PBEsol gives HfWO5 (Cm) (+1% biaxial strain in the (100) plane) (remark: doubtful) a harmonic average of the effective mass of holes over crystal directions of 3.200 m_0. PBE+D3(BJ) gives In4Se3S (P3m1, trigonal) a harmonic average of the effective mass of holes over crystal directions of 0.152 m_0. PBE predicts that SnWO5 (Pmn21, orthorhombic) (-3% (001) biaxial strain) (remark: doubtful) has a harmonic average of the effective mass of holes over crystal directions of 2.084 m_0 and a strain energy of 23.67 meV per atom. r2SCAN+rVV10 gives CsKY2Cd2N4 (I-42m, tetragonal) a harmonic average of the effective mass of holes over crystal directions of 1.772 m_0. mBJ gives HfZrTi2O8 (C222, orthorhombic) (uniaxial [010] strain of +1.5%) (remark: doubtful) a harmonic average of the effective mass of holes over crystal directions of 3.572 m_0. PBEsol predicts that ZnHfO3 (R3c, rhombohedral) has a harmonic average of the effective mass of holes over crystal directions of 2.702 m_0, a shear modulus (VRH average) of 79.30 GPa, a VRH-averaged elastic modulus E of 208.7 GPa, a c11 of 314.9 GPa and a c12 of 154.6 GPa. PBE predicts that HfZr3O8 (Amm2, orthorhombic) (+1% (010) biaxial strain) has a harmonic average of the effective mass of holes over crystal directions of 1.226 m_0. PBE+U predicts that SrCaTi2O6 (P4mm) (remark: doubtful) has a harmonic average of the effective mass of holes over crystal directions of 1.171 m_0. LDA gives a freestanding sheet of Sb2SeTe2 (+2.25% equibiaxial in-plane strain) a harmonic average of the effective mass of holes over crystal directions of 0.639 m_0, a strain energy of 7.995 meV per atom and an avg. in-plane σ2D (tension > 0) of 1.825 N/m. LDA gives K2GeF6 (P-3m1) (remark: doubtful) a harmonic average of the effective mass of holes over crystal directions of 4.731 m_0. PBE predicts that GeSi3O8 (Cmmm, orthorhombic) (-0.8% (001) biaxial strain) has a harmonic average of the effective mass of holes over crystal directions of 1.237 m_0. PBEsol predicts that a freestanding sheet of GeP (+1% equibiaxial in-plane strain) has a harmonic average of the effective mass of holes over crystal directions of 0.897 m_0, a strain energy of 1.877 meV per atom and an avg. in-plane σ2D (tension > 0) of 0.949 N/m. rev-vdW-DF2 predicts that YGaAl4N6 (Cm, monoclinic) (+1% (001) biaxial strain) (remark: doubtful) has a harmonic average of the effective mass of holes over crystal directions of 2.042 m_0. r2SCAN predicts that Na3LiNb4O12 (C2, monoclinic) (-0.75% (001) biaxial strain) has a harmonic average of the effective mass of holes over crystal directions of 3.691 m_0, a strain energy of 1.207 meV per atom and a mean in-plane stress (negative in compression) of -1.940 GPa. LDA predicts that ScPbPBr2 (P-6m2, hexagonal) (remark: doubtful) has a harmonic average of the effective mass of holes over crystal directions of 1.226 m_0. PBEsol gives Al6MoO12 (R-3) (+3.38% shear strain between [11-20] and [1-100]) (remark: doubtful) a harmonic average of the effective mass of holes over crystal directions of 0.983 m_0.